DFT results

Calculations on an O atom (neighbours Zn at 1.93 Å (which has 4 O), Zn at 1.99 Å (5 O), Zn at 2.03 Å (6 O), In at 2.09 Å (5 O)) in a-InGaZnO4 obtained at a quenching rate of 270 K ps⁻¹ (defect-free, melt-quenched sample 7, broadened by 1 eV, energy scale aligned to the experimental peak of ZnO) with r2SCAN with half a core hole (remark: not checked against measurements; a learned potential made the glass) yield an oxygen K-edge photoabsorption cross section at peak 1 of 4 of 1.06 Mb, an O K-edge XAS peak cross-section (peak 2 of 4) of 0.98 Mb, an O K-edge XANES peak cross-section (peak 3 of 4) of 0.92 Mb and an oxygen K-edge X-ray absorption cross section at peak 4 of 4 of 0.45 Mb.